First-principles data

| Formula | Symmetry | Method | Remark | Result |
|---|---|---|---|---|
| Mg4PdGa | No. 97 | rMS-RPBEl | - | formation energy from the elements -0.4 eV atom⁻¹ |
| V2CO | No. 123 | PBEsol | not the ground state | mean density of states in a window of roughly ±0.2 eV centred on E_F 0.781 states/eV per atom; average Fermi velocity 3.531 10⁵ m/s; spin polarization around the Fermi energy 3.92 %; Hill shear modulus 137.7 GPa; aggregate Young's modulus Y (VRH) 355.3 GPa; elastic constant C11 449.8 GPa |